| Crystal | Symmetry | System | Functional | K0 [GPa] |
|---|---|---|---|---|
| InScN2 | Pmc21 | fixed InGaN2 cell | PET-OMAD-S (machine-learned potential) | 211 |
| Ba2SnGeO6 | P4/mmm | - | SevenNet-l3i5 (machine-learned potential) | 140 |